[transition-state theory on optB88-vdW//r2SCAN+rVV10 (no better than guessing on published processes)] clean Ru(0001) compared with amorphous Al2O3 with an OH density of 7.2 nm⁻², initial uptake of bis(ethylcyclopentadienyl)ruthenium after the inhibitor 3-hexyne (100 Pa; a layer with a one-molecule gap in each cell wherever it stays), under 10 Pa of precursor (remark: r2SCAN+rVV10 missed its lab check on sticking probabilities; first steps on ideal surfaces, not a film's selectivity; one patch of a glass that a learned potential made; the limits are for a further step that takes 1 s or no time; the slab has a lower form; this approach missed its lab check on selectivity; uptake on Ru(0001) is rough): log10 uptake-rate ratio, Ru(0001) over Al2O3, at 150 °C (lower bound) = -5.5, upper limit of log10 of the uptake rate on Ru(0001) over that on Al2O3 at 150 °C = 8.6